Computed values

diffusion of the pair of substitutional Al and a vacancy on Ta sites along the (11-21) twin boundary in WC-type TaN | PBEsol (remark: not checked against measurements; not relaxed in its magnetic state) | energy of the defect at the boundary minus that of the same defect in bulk TaN -2.16 eV